Computed values

Calculations on Ag9Li (P4/m) with DFT (r2SCAN) yield a density of 9.537 g/cm³, a mean distance to the nearest neighbour of 2.867 Å, a lattice constant a of 6.458 Å, a lattice constant c of 4.082 Å and a mean distance from the Li site to its 12 nearest neighbours of 2.871 Å.